DFT results

With r2SCAN meta-GGA, we obtain for GaP (R-3m) a computed E_g^dir of 1.574 eV. Measurements on GaP (phase not stated) find a smallest direct gap of 2.77 eV (4 K).

With r2SCAN meta-GGA, we obtain for D023 HfAl₃ (P = 5 GPa) a lattice constant a of 3.922 Å, a lattice parameter c of 16.81 Å, a ρ of 6.662 g/cc, a mean nearest-neighbour distance of 2.774 Å, a shortest Hf–neighbor distance in the first coordination shell of 2.775 Å and a maximum first-shell Hf–neighbour separation r_max of 2.942 Å. Experiment gives HfAl3 (I4/mmm) at ambient pressure a density of 6.31 g/cm³ (X-ray). Experiment gives HfAl3 (ZrAl3 type (DO23), I4/mmm) at ambient pressure a = 3.98 Å (slightly Al-rich).